Simulation summary

| Formula | Case | Theory | Internuclear separation R(Cr–S) [Å] |
|---|---|---|---|
| gaseous CrS⁺ | quartet, cation of: chromium monosulfide | ωB97X-D3(BJ) | 2.106 |